NaCu(CO3)2 (R-3); r2SCAN; electron effective mass m_n* (density of states): 15 m_0; effective density of states for electrons at T = 300 K: 1.5e+21 per cm³; energy distance to the next-lowest conduction band with the same spin orientation: 0.00 eV; spin splitting between the conduction band edges: 4.66 eV; hole effective mass m_p*: 4.1 m_0; hole DOS effective mass: 11 m_0
BaAg2Te2 (#2); r2SCAN+rVV10; splitting of the top two valence bands: 0.08 eV